Calculated properties

[r2SCAN+rVV10] NaAgMnI4 (I-4): largest atomic moment = 4.42 μB, magnetisation = 0.00 T, lead of parallel spins over the best other order = -1 meV per magnetic atom
[DFT-r2SCAN] MnAlSi (#123), no spin: shear modulus = 153 GPa, Young's modulus = 361 GPa
[r2SCANh] Ca2ScSbO6 (R3): theoretical least direct gap = 5.77 eV, theoretical band gap with spin-orbit coupling = 5.77 eV, density = 4.64 g/cm³, energy above competing phases = 24 meV/atom
[DFT-r2SCAN] LaYIr4 (F-43m): shear modulus = 76 GPa, Young's modulus = 203 GPa
[DFT-r2SCAN] CsCuCl2 (Immm), no spin: density = 3.78 g/cm³, cohesive energy = 3.24 eV/atom
[r2SCAN+rVV10] Te3O8 (#5): density = 5.89 g/cm³, energy above competing phases = 18 meV/atom, cohesive energy = 3.78 eV/atom
[an optimally tuned hybrid (PBE-based, with a spin-orbit correction)] Lu2ZnHfO6 (Cmc21): theoretical excess of the least direct gap over the band gap, by the optimally tuned hybrid = 0.00 eV
[r2SCAN+rVV10] LiCu2As2 (#12), no spin: volume = 16.2 Å³/atom
[r2SCAN+U] Fr2CoO3 (#12): largest atomic moment = 2.84 μB, magnetisation = 0.00 T, lead of parallel spins over the best other order = -283 meV per magnetic atom
[DFT-HSE06] Si2B2O7 (#5): theoretical band gap = 8.28 eV
[DFT-r2SCAN] Al3O3N (Ima2): theoretical band gap = 3.90 eV
[DFT-r2SCAN] Ir2MnGe (#139): formation energy = -0.33 eV/atom
[DFT (LDA)] NbV2Co3 (#160): volume = 11.8 Å³/atom
[DFT-HSE06] TlReO4 (I41/a): theoretical band gap = 4.06 eV
[r2SCAN+rVV10] cesium tetrabromopalladate (Cs2PdBr4) (#136): net magnetic moment = 0.00 μB/atom
[r2SCAN+rVV10] (Se6S2)(SeCl2)2 (P1): volume = 27.6 Å³/atom
[DFT-r2SCAN] BaPdPo (#194): formation energy = -1.17 eV/atom
[r2SCAN+U] Na2FeVO4 (#10): volume = 10.5 Å³/atom
[r2SCAN+rVV10] lead monoselenide (PbSe) (#83): density = 7.56 g/cm³, energy above competing phases = 90 meV/atom, cohesive energy = 3.48 eV/atom; vs experiment: PbSe (Fm-3m): density = 8.3 g/cm³, cohesive energy = 523 kJ/mol (heats of formation)
[DFT-r2SCAN] Fe2TiSi (#123): formation energy = -0.41 eV/atom
[vdW-DF-cx] PoSe2 (#164): theoretical least direct gap = 0.11 eV
[r2SCAN+U] LuMgV2O6 (#1): largest atomic moment = 1.41 μB, magnetisation = 0.33 T, lead of parallel spins over the best other order = 5.5 meV per magnetic atom
[r2SCAN+U] Mo9O21(PO4) (#1): shear modulus = 68 GPa, Young's modulus = 176 GPa
[r2SCAN+rVV10 with independent particles and HSE06's gap, at long wavelengths] TaVH2Se4 (#187), gap: HSE06, wavelength: 589, thickness: 500: long-wave refractive index by independent particles = 3.35, long-wave birefringence by independent particles = 0.409
[DFT-r2SCAN] MnRuSn4 (I422): density = 8.71 g/cm³, energy above competing phases = 40 meV/atom, cohesive energy = 3.83 eV/atom, states at Fermi level = 0.44 per eV per atom
[DFT-r2SCAN] Na5Ag2F8 (Immm): formation energy = -2.37 eV/atom
[DFT-r2SCAN] PaPt2 (#139): density = 17.43 g/cm³, energy above competing phases = 126 meV/atom, cohesive energy = 6.94 eV/atom, states at Fermi level = 0.67 per eV per atom
[r2SCANh] boron thiophosphate (BPS4) (#82): formation energy = -0.36 eV/atom
[r2SCAN+rVV10] Mn3Ni4Be2Tl (#139): lead of parallel spins over the best other order = -157 meV per magnetic atom
[PET-OMATPES, in a cluster expansion on structures that the potential relaxed and DFT didn't] Mn2FeGe (#123), pair: Fe Mn: disordering temperature by a learned potential's cluster expansion = 197 K, temperature of full disorder by a learned potential's cluster expansion = 204 K, share of antisites at 1000 K by a learned potential's cluster expansion = 66.7 %, ordering energy by a learned potential's cluster expansion = 8 meV per atom
[r2SCAN+U] K2CrCl6 (Fm-3m) (remark: the magnetic order is undecided): net magnetic moment = 0.22 μB/atom
[DD-r2SCANH] Na2H2S3O10F2 (#1): theoretical band gap = 11.12 eV